harmonic transition-state theory on rev-vdW-DF2 run on dissociation of adsorbed SiH2I2 into adsorbed SiH2I and I on the Si-terminated C54-TiSi2(111) surface precovered with 3.7 N(CH3)2/nm², slab area 1.36 × 10⁻¹⁴ cm² per cell (remark: this method missed its lab check on clean surfaces' barriers; it may split as it lands; the layer rearranges into a higher form than its reference, and a lower one may exist) finished: log10 of the forward rate constant in s⁻¹ (200 °C) = 5.8, log10 of the forward rate constant in s⁻¹ (300 °C) = 7.0, log10 of the forward rate constant in s⁻¹ (400 °C) = 7.8
harmonic transition-state theory on rev-vdW-DF2 run on reaction CH* → C* + H* on Si-terminated tetragonal WSi2(112) precovered with 12.1 O per nm², slab area 1.24 × 10⁻¹⁴ cm² per cell (remark: this method missed its lab check on clean surfaces' barriers; the surface itself rearranges; the layer rearranges into a higher form than its reference, and a lower one may exist; may include a further rebuilding of the surface) finished: log10 of the forward rate constant in s⁻¹ (200 °C) = 4.7, log10 of the forward rate constant in s⁻¹ (300 °C) = 6.3, log10 of the forward rate constant in s⁻¹ (400 °C) = 7.3, log10 of the backward rate constant in s⁻¹ (300 °C, per site at unit coverages) = 11.1
harmonic transition-state theory on RPBE//rev-vdW-DF2 run on reaction Al(CH3CH(CH2)CH3)Br* → Al(CH3CH(CH2)CH3)* + Br* on Al-terminated D023-ZrAl3(110) finished: log10 of the forward rate constant in s⁻¹ (200 °C) = 10.8, log10 of the forward rate constant in s⁻¹ (300 °C) = 11.0, log10 of the forward rate constant in s⁻¹ (400 °C) = 11.2, log10 of the backward rate constant in s⁻¹ (300 °C, per site at unit coverages) = 10.2
harmonic transition-state theory on rev-vdW-DF2 run on surface Co(CH2CHCH2)(CO)3 splitting into Co(CH2CHCH2)(CO)2 and CO, all adsorbed, on Co/Si-terminated CoSi(100) precovered with 5.1 CH3 per nm², slab area 1.56 × 10⁻¹⁴ cm² per cell (remark: this method missed its lab check on clean surfaces' barriers; may be too fast, as any rise to the separated fragments isn't counted) finished: log10 of the forward rate constant in s⁻¹ (200 °C) = 8.2, log10 of the forward rate constant in s⁻¹ (300 °C) = 9.1, log10 of the forward rate constant in s⁻¹ (400 °C) = 9.8, log10 of the reaction probability per collision from the gas (300 °C, if the layer doesn't block it) = -0.3
harmonic transition-state theory on r2SCAN+rVV10//rev-vdW-DF2 run on reaction Co(tmeda)Cl2* → Co(CH3N(CH2)CH2CH2N(CH3)CH3)Cl2* + H* on Si-terminated CoSi2(111) precovered with 6.1 Co per nm², 1.49 nm² cell, tmeda: tetramethylethylenediamine (remark: the same calculation in rev-vdW-DF2 missed its lab check on clean surfaces' barriers; an adsorbed state may be short-lived; the barrier may be too high, as the path starts above the reactants' lowest state; may include the slab's own magnetism; may be too fast, as any rise to the separated fragments isn't counted) finished: log10 of the forward rate constant in s⁻¹ (200 °C) = -1.1, log10 of the forward rate constant in s⁻¹ (300 °C) = 1.0, log10 of the forward rate constant in s⁻¹ (400 °C) = 2.6
harmonic transition-state theory on RPBE//rev-vdW-DF2 run on dissociation of adsorbed HCOOH to adsorbed HCO and OH on the Mo(321) surface with C6H6 preadsorbed at a coverage of 1.2 nm⁻², slab area 1.67 × 10⁻¹⁴ cm² per cell finished: log10 of the forward rate constant in s⁻¹ (200 °C) = 8.0, log10 of the forward rate constant in s⁻¹ (300 °C) = 8.9, log10 of the forward rate constant in s⁻¹ (400 °C) = 9.5, log10 of the backward rate constant in s⁻¹ (300 °C, per site at unit coverages) = -4.6
harmonic transition-state theory on optB88-vdW//rev-vdW-DF2 run on elementary step cyclo[C(CH3)CH(O)CHCCH]* + O* -> cyclo[C(CH3)CCCHCH(O)]* + OH* on the Ir(100) surface (remark: the same calculation in rev-vdW-DF2 missed its lab check on barriers) finished: log10 of the forward rate constant in s⁻¹ (200 °C, per site at unit coverages) = -0.8, log10 of the forward rate constant in s⁻¹ (300 °C, per site at unit coverages) = 1.6, log10 of the forward rate constant in s⁻¹ (400 °C, per site at unit coverages) = 3.3, log10 of the backward rate constant in s⁻¹ (300 °C, per site at unit coverages) = 1.0
harmonic transition-state theory on rev-vdW-DF2 run on the reaction CH3C(CH2)NC(CH3)NCH(CH2)CH2* → CH2CH(CH2)NC(CH3)NC(CH2)CH2* + H* on Al-terminated NiAl(100) (remark: this method missed its lab check on barriers) finished: log10 of the forward rate constant in s⁻¹ (200 °C) = 7.3, log10 of the forward rate constant in s⁻¹ (300 °C) = 8.3, log10 of the forward rate constant in s⁻¹ (400 °C) = 9.1, log10 of the backward rate constant in s⁻¹ (300 °C, per site at unit coverages) = 2.9
harmonic transition-state theory on optB88-vdW//rev-vdW-DF2 run on reaction HfCpNCl2* → HfNCl2* + (Cp)* on Hf/N-terminated HfN(100) (remark: the same calculation in rev-vdW-DF2 missed its lab check on barriers; the saddle is mainly another motion than the bond's breaking) finished: log10 of the forward rate constant in s⁻¹ (200 °C) = -3.9, log10 of the forward rate constant in s⁻¹ (300 °C) = -0.7, log10 of the forward rate constant in s⁻¹ (400 °C) = 1.5, log10 of the backward rate constant in s⁻¹ (300 °C, per site at unit coverages) = -3.6
harmonic transition-state theory on rev-vdW-DF2 run on the reaction cod* → cyclo[CCH2CH2CHCHCH2CH2CH]* + H* on Al/Cu-terminated θ-CuAl2(101), cod: 1,5-cyclooctadiene (remark: this method missed its lab check on barriers) finished: log10 of the forward rate constant in s⁻¹ (200 °C) = 2.2, log10 of the forward rate constant in s⁻¹ (300 °C) = 3.9, log10 of the forward rate constant in s⁻¹ (400 °C) = 5.0, log10 of the backward rate constant in s⁻¹ (300 °C, per site at unit coverages) = 2.7, log10 of the reaction probability per collision from the gas (300 °C) = -7.1
harmonic transition-state theory on r2SCAN+rVV10//rev-vdW-DF2 run on the reaction Ru(cyclo[C(CH2)CHCHCHCH])(MeCp)* → Ru(MeCp)* + cyclo[C(CH2)CHCHCHCH]* on Ru(0001) (remark: the same calculation in rev-vdW-DF2 missed its lab check on barriers; an adsorbate's ring lies on the surface, and has nearly left its metal) finished: log10 of the forward rate constant in s⁻¹ (200 °C) = 12.6, log10 of the forward rate constant in s⁻¹ (300 °C) = 12.7, log10 of the forward rate constant in s⁻¹ (400 °C) = 12.8
harmonic transition-state theory on rev-vdW-DF2 run on the reaction SiI2N(C(CH3)(NCH(CH3)2))(CH(CH3)2)* → iPr-amd* + SiI2* on Ni/Si-terminated NiSi(010) (axes b < a < c), iPr-amd: N,N'-diisopropylacetamidinate (remark: this method missed its lab check on barriers) finished: log10 of the forward rate constant in s⁻¹ (200 °C) = 6.6, log10 of the forward rate constant in s⁻¹ (300 °C) = 7.7, log10 of the forward rate constant in s⁻¹ (400 °C) = 8.5, log10 of the backward rate constant in s⁻¹ (300 °C, per site at unit coverages) = -3.7
harmonic transition-state theory on optB88-vdW//rev-vdW-DF2 run on the reaction SiHI* → SiH* + I* on Si/Ti-terminated Ti5Si3(0001) (remark: the same calculation in rev-vdW-DF2 missed its lab check on barriers; the program warned about an electronic state; the barrier may be far too high, as the top wasn't joined to the reactant; no saddle, as the path falls straight to the products) finished: log10 of the forward rate constant in s⁻¹ (200 °C) = 3.6, log10 of the forward rate constant in s⁻¹ (300 °C) = 5.2, log10 of the forward rate constant in s⁻¹ (400 °C) = 6.3, log10 of the backward rate constant in s⁻¹ (300 °C, per site at unit coverages) = -3.9
harmonic transition-state theory on RPBE//rev-vdW-DF2 run on reaction HfBr4* + Si* → HfBr3* + SiBr* on Si-terminated HfSi(210) (axes b < c < a) finished: log10 of the forward rate constant in s⁻¹ (200 °C, per site at unit coverages) = -1.8, log10 of the forward rate constant in s⁻¹ (300 °C, per site at unit coverages) = 0.7, log10 of the forward rate constant in s⁻¹ (400 °C, per site at unit coverages) = 2.4, log10 of the backward rate constant in s⁻¹ (300 °C, per site at unit coverages) = 3.2
harmonic transition-state theory on optB88-vdW//rev-vdW-DF2 run on reaction Rh(CH2CHCHCH2)(Cp)* + O* → Rh(Cp)* + CH2CHCHCH2O* on Rh(211) precovered with 7.9 O per nm², slab area 1.78 × 10⁻¹⁴ cm² per cell (remark: the same calculation in rev-vdW-DF2 missed its lab check on clean surfaces' barriers; the layer rearranges into a higher form than its reference, and a lower one may exist; may be too fast, as any rise to the separated fragments isn't counted) finished: log10 of the forward rate constant in s⁻¹ (200 °C, per site at unit coverages) = -8.0, log10 of the forward rate constant in s⁻¹ (300 °C, per site at unit coverages) = -4.1, log10 of the forward rate constant in s⁻¹ (400 °C, per site at unit coverages) = -1.3
harmonic transition-state theory on r2SCAN+rVV10//rev-vdW-DF2 run on elementary step SiCl2(CH3)2* + * → SiCl2CH3* + CH3* on Cu(111) (remark: the same calculation in rev-vdW-DF2 missed its lab check on barriers) finished: log10 of the forward rate constant in s⁻¹ (200 °C) = -13.1, log10 of the forward rate constant in s⁻¹ (300 °C) = -8.5, log10 of the forward rate constant in s⁻¹ (400 °C) = -5.3, log10 of the backward rate constant in s⁻¹ (300 °C, per site at unit coverages) = -7.0, log10 of the reaction probability per collision from the gas (300 °C) = -20.0
harmonic transition-state theory on r2SCAN+rVV10//rev-vdW-DF2 run on ligand-loss step in which adsorbed Cu(CH3C(O)CHC(CH2)O) sheds its CH3C(O)CHC(CH2)O ligand, which stays adsorbed, leaving Cu*, on η2-CuAl(001) terminated by both Al and Cu (axes b < c < a) (remark: the same calculation in rev-vdW-DF2 missed its lab check on barriers) finished: log10 of the forward rate constant in s⁻¹ (200 °C) = 2.7, log10 of the forward rate constant in s⁻¹ (300 °C) = 4.5, log10 of the forward rate constant in s⁻¹ (400 °C) = 5.7, log10 of the backward rate constant in s⁻¹ (300 °C, per site at unit coverages) = 5.8
harmonic transition-state theory on r2SCAN+rVV10//rev-vdW-DF2 run on elementary step MoBr2(ads) + H(ads) → MoBr(ads) + HBr(ads) on tetragonal MoSi2(110) (Mo/Si termination) (remark: the same calculation in rev-vdW-DF2 missed its lab check on barriers; no saddle, and the path may rise further) finished: log10 of the forward rate constant in s⁻¹ (200 °C, per site at unit coverages) = -8.5, log10 of the forward rate constant in s⁻¹ (300 °C, per site at unit coverages) = -4.6, log10 of the forward rate constant in s⁻¹ (400 °C, per site at unit coverages) = -2.0, log10 of the backward rate constant in s⁻¹ (300 °C, per site at unit coverages) = 12.4
harmonic transition-state theory on r2SCAN+rVV10//rev-vdW-DF2 run on surface reaction SiH4_ad → SiH3_ad + H_ad on Si-terminated NbSi2(10-12) in the presence of 6.5 coadsorbed Br per nm², slab area 1.53 × 10⁻¹⁴ cm² per cell (remark: the same calculation in rev-vdW-DF2 missed its lab check on clean surfaces' barriers; the surface itself rearranges) finished: log10 of the forward rate constant in s⁻¹ (200 °C) = 3.6, log10 of the forward rate constant in s⁻¹ (300 °C) = 4.8, log10 of the forward rate constant in s⁻¹ (400 °C) = 5.6, log10 of the backward rate constant in s⁻¹ (300 °C, per site at unit coverages) = 4.8, log10 of the reaction probability per collision from the gas (300 °C, if the layer doesn't block it) = -7.5
harmonic transition-state theory on optB88-vdW//rev-vdW-DF2 run on decomposition Al(CH3CH(CH2)CH3)3(a) → Al(CH3CH(CH2)CH3)2(a) + CH3CH(CH2)CH3(a) on pre-covered Al/Sc-terminated Al3Sc(111), 6.9 Cl nm⁻², slab area 2.03 × 10⁻¹⁴ cm² per cell (remark: the same calculation in rev-vdW-DF2 missed its lab check on clean surfaces' barriers; the layer rearranges into a higher form than its reference, and a lower one may exist; may be too fast, as any rise to the separated fragments isn't counted) finished: log10 of the forward rate constant in s⁻¹ (200 °C) = 3.7, log10 of the forward rate constant in s⁻¹ (300 °C) = 5.3, log10 of the forward rate constant in s⁻¹ (400 °C) = 6.4
harmonic transition-state theory on optB88-vdW//rev-vdW-DF2 run on Al(CH3)2Cl* → Al(CH3)Cl* + CH3* on the (110) face of IrAl, Al/Ir-terminated, with 7.8 CH3 nm⁻² preadsorbed, slab area 1.02 × 10⁻¹⁴ cm² per cell (remark: the same calculation in rev-vdW-DF2 missed its lab check on clean surfaces' barriers; the barrier may be too high, as the path starts above the reactants' lowest state; a structure isn't fully relaxed; may be too fast, as any rise to the separated fragments isn't counted) finished: log10 of the forward rate constant in s⁻¹ (200 °C) = -16.2, log10 of the forward rate constant in s⁻¹ (300 °C) = -11.4, log10 of the forward rate constant in s⁻¹ (400 °C) = -8.0, log10 of the reaction probability per collision from the gas (300 °C, if the layer doesn't block it) = -23.1
harmonic transition-state theory on rev-vdW-DF2 run on surface reaction CH2CHCO(ads) + O(ads) → CHCHCO(ads) + OH(ads) on Ni(111) (remark: this method missed its lab check on barriers) finished: log10 of the forward rate constant in s⁻¹ (200 °C, per site at unit coverages) = 1.7, log10 of the forward rate constant in s⁻¹ (300 °C, per site at unit coverages) = 3.7, log10 of the forward rate constant in s⁻¹ (400 °C, per site at unit coverages) = 5.2, log10 of the backward rate constant in s⁻¹ (300 °C, per site at unit coverages) = 3.8
harmonic transition-state theory on RPBE//rev-vdW-DF2 run on the reaction Rh(CH2CHCH2)(CO)2* → Rh(CO)2* + CH2CHCH2* on Al/Rh-terminated RhAl(110) precovered with 5.9 CH3 per nm², 1.01 nm² cell (remark: the barrier may be too high, as the path starts above the reactants' lowest state; the layer rearranges into a higher form than its reference, and a lower one may exist; the saddle is mainly another motion than the bond's breaking; may be too fast, as any rise to the separated fragments isn't counted; the reactant is unbound in this method, so this means little) finished: log10 of the forward rate constant in s⁻¹ (200 °C) = -9.0, log10 of the forward rate constant in s⁻¹ (300 °C) = -5.2, log10 of the forward rate constant in s⁻¹ (400 °C) = -2.4
harmonic transition-state theory on r2SCAN+rVV10//rev-vdW-DF2 run on the reaction Ti(N(CH3)2)2Cl2* → Ti(N(CH3)2)Cl2* + N(CH3)2* on Al-terminated Al3Ti(110) precovered with 2.9 CH3CH(CH2)CH3 per nm², 1.4 nm² cell (remark: the same calculation in rev-vdW-DF2 missed its lab check on clean surfaces' barriers; the layer rearranges into a higher form than its reference, and a lower one may exist; the search may have missed a lower arrangement of the layer; may be too fast, as any rise to the separated fragments isn't counted) finished: log10 of the forward rate constant in s⁻¹ (200 °C) = 5.7, log10 of the forward rate constant in s⁻¹ (300 °C) = 7.1, log10 of the forward rate constant in s⁻¹ (400 °C) = 8.1, log10 of the reaction probability per collision from the gas (300 °C, if the layer doesn't block it) = -4.9
harmonic transition-state theory on r2SCAN+rVV10//rev-vdW-DF2 run on reaction Mo(cyclo[CCHCHCHCH])* → Mo* + cyclo[CCHCHCHCH]* on Mo/N-terminated β-Mo2N(001) (remark: the same calculation in rev-vdW-DF2 missed its lab check on barriers; DFT didn't follow the whole path) finished: log10 of the forward rate constant in s⁻¹ (200 °C) = -3.6, log10 of the forward rate constant in s⁻¹ (300 °C) = -0.6, log10 of the forward rate constant in s⁻¹ (400 °C) = 1.6, log10 of the backward rate constant in s⁻¹ (300 °C, per site at unit coverages) = 5.4
harmonic transition-state theory on r2SCAN+rVV10//rev-vdW-DF2 run on reaction Ti(N(CH3)2)3(Cp)* + H* → Ti(N(CH3)2)2(Cp)* + HN(CH3)2* on Si-terminated TiSi(210) (axes b < c < a) (remark: the same calculation in rev-vdW-DF2 missed its lab check on barriers; only an estimate, as no saddle converged; further bonds break past the saddle) finished: log10 of the forward rate constant in s⁻¹ (200 °C, per site at unit coverages) = -2.2, log10 of the forward rate constant in s⁻¹ (300 °C, per site at unit coverages) = 0.4, log10 of the forward rate constant in s⁻¹ (400 °C, per site at unit coverages) = 2.2, log10 of the backward rate constant in s⁻¹ (300 °C, per site at unit coverages) = -12.3
harmonic transition-state theory on rev-vdW-DF2 run on the reaction NiCp(NO)* → Ni(NO)* + (Cp)* on Ni-terminated δ-Ni2Si(100) (axes b < a < c) precovered with 22.9 Ni per nm², 1.05 nm² cell (remark: this method missed its lab check on clean surfaces' barriers; the saddle has no imaginary mode on a rigid slab; may be too fast, as any rise to the separated fragments isn't counted) finished: log10 of the forward rate constant in s⁻¹ (200 °C) = 11.1, log10 of the forward rate constant in s⁻¹ (300 °C) = 11.5, log10 of the forward rate constant in s⁻¹ (400 °C) = 11.7, log10 of the reaction probability per collision from the gas (300 °C) = 0.0
harmonic transition-state theory on rev-vdW-DF2 run on NH2(ads) → NH(ads) + H(ads) on Al-terminated Ni2Al3(10-11) (remark: this method missed its lab check on barriers) finished: log10 of the forward rate constant in s⁻¹ (200 °C) = -1.4, log10 of the forward rate constant in s⁻¹ (300 °C) = 1.2, log10 of the forward rate constant in s⁻¹ (400 °C) = 3.0, log10 of the backward rate constant in s⁻¹ (300 °C, per site at unit coverages) = -0.7
harmonic transition-state theory on optB88-vdW//rev-vdW-DF2 run on the reaction Ni(CO)4* → Ni(CO)3* + CO* on Si-terminated NiSi2(111) precovered with 5.2 CH3 per nm², 1.15 nm² cell (remark: the same calculation in rev-vdW-DF2 missed its lab check on clean surfaces' barriers; may be too fast, as any rise to the separated fragments isn't counted) finished: log10 of the forward rate constant in s⁻¹ (200 °C) = 4.0, log10 of the forward rate constant in s⁻¹ (300 °C) = 5.2, log10 of the forward rate constant in s⁻¹ (400 °C) = 6.0
harmonic transition-state theory on RPBE//rev-vdW-DF2 run on the reaction H2* + Cl* → HCl* + H* on Si-terminated IrSi(011) (axes b < a < c) precovered with 8.9 Cl per nm², 1.57 nm² cell finished: log10 of the forward rate constant in s⁻¹ (200 °C, per site at unit coverages) = 5.7, log10 of the forward rate constant in s⁻¹ (300 °C, per site at unit coverages) = 7.0, log10 of the forward rate constant in s⁻¹ (400 °C, per site at unit coverages) = 7.8, log10 of the backward rate constant in s⁻¹ (300 °C, per site at unit coverages) = -3.3